First-principles data

W2CAl (space group R-3m, No. 166)
functional: PET-OMAD-S (machine-learned potential)
volume: 13 Å³ per atom

Mo3ReS7Se (space group P3m1), +2% biaxial strain in the (0001) plane
functional: PBE+D3(BJ)
lattice constant a: 3.232 Å
lattice constant c: 23.90 Å
density: 5.972 g/cm³
mean distance to the nearest neighbour: 2.418 Å
shortest distance from Re to its first shell of neighbours: 2.389 Å
longest distance from Re to its first shell of neighbours: 2.390 Å

Nb2HfPb3O9 (space group Cmmm, No. 65), under biaxial strain of +0.5% in the (001) plane
functional: DFT (r2SCAN)
lattice constant a: 5.808 Å
lattice constant b: 17.37 Å
lattice constant c: 4.065 Å
density: 9.151 g/cm³
mean distance to the nearest neighbour: 2.199 Å
shortest distance from Nb to its first shell of neighbours: 2.014 Å

hexagonal BaTiO3 (space group P63/mmc), +2% uniaxial strain along [1-100]
functional: HSE06+D3(BJ)-ATM
computed band gap: 3.2 eV
lab value: unstrained BaTiO3 (tetragonal, P4mm): band gap = 3.2 eV (approximate)